Calculated properties

| Compound | Space group | System | Functional | Remark | Theoretical band gap [eV] |
|---|---|---|---|---|---|
| AlCuCoIr | - | film, in (110) orientation,, ~8 Å thick | DFT-PBEsol | - | 0.00 |
| BaPo | Fm-3m | - | MS2 | - | 1.48 |
| (11-20)-oriented GaNiV surface | P63/mmc, no. 194 | 4.1 Å thick | DFT-PBEsol | - | 0.00 |
| VTeSe4 | C2/m, no. 12 | 2D form, thickness of 2 layers | HSE06+D3(BJ) | doubtful | 0.28 |
| BaIr2As2 | I4/mmm | - | r2SCAN+rVV10+SOC | - | 0.00 |
| (110)-oriented Cu2Ag3Co surface | C2/m, no. 12 | 10.3 Å thick | vdW-DF-C09 | - | 0.00 |
| La2Pd2SiAs | P-6m2 | - | DFT-HSE06 | - | 0.00 |
| (100)-oriented CuAuSrGe2 surface | I-4m2, no. 119 | 10.9 Å thick | mBEEF | - | 0.00 |
| Ir2As2TeSe | P21, no. 4 | - | AM05 | - | 0.95 |
| (100)-oriented RuV7 surface | I4/mmm, no. 139 | 8.4 Å thick | DFT-HSE06 | - | 0.00 |
| SnHgLa4Mg2 | Pmmm, no. 47 | - | DFT-HSE06 | - | 0.00 |
| Co2MnFe6 | R-3, no. 148 | - | DFT-HSE06 | - | 0.00 |
| (001)-oriented Al2GeO5 surface | Cmcm, no. 63 | 9.4 Å thick | vdW-DF3-opt2 | - | 4.06 |
| (100)-oriented ZnCu2Au surface | I-4m2, no. 119 | 9.4 Å thick | r2SCAN+rVV10 | - | 0.00 |
| (001)-oriented Cu6PdPt5 surface | P2/m, no. 10 | 19.5 Å thick | DFT-HSE06 | - | 0.00 |
| (100)-oriented Hg3STe2 surface | I-4m2, no. 119 | 8.9 Å thick | DFT-HSE06 | - | 1.10 |
| GdCu2Ge2 | I4/mmm | (100) surface, 6.0 Å film | HSE03 | - | 0.00 |
| Fe4AsP3Se4 | P1, no. 1 | - | DFT-HSE06 | - | 1.20 |
| cadmium stannate (Cd2SnO4) | C2/m, no. 12 | (100) face, 10.0 Å thick | DFT (LDA) | - | 0.87 |
| GaAlS3 | Cmc21 | sheet, 2 layers | DFT (LDA) | - | 2.61 |
| HfIrSn | F-43m | (110) surface, 4.5 Å film | r2SCAN+SOC | - | 0.00 |
| Ta2MoPd | P4/mmm | (110) surface, 4.6 Å film | r2SCAN+SOC | - | 0.00 |
| (101)-oriented W6Ta surface | I4/mmm, no. 139 | 9.4 Å thick | DFT (LDA) | - | 0.00 |
| VScLaAsO8 | I-4m2, no. 119 | - | DSH | - | 6.40 |